Computed values

Q: What does DFT (r2SCAN) give for a single O atom inserted into amorphous Ta$_4$N (in one cell, at the most stable site, with nearby atoms Ta 2.11, Ta 2.12, Ta 2.14, Ta 2.16, Ta 2.20 Å away) (remark: a learned potential made the glass)?
A: The vibrational frequency of O in the fixed host (lowest of three modes) is 390 cm⁻¹, the vibrational frequency of O in the fixed host (middle of three modes) is 486 cm⁻¹ and the vibrational frequency of O in the fixed host (highest of three modes) is 554 cm⁻¹.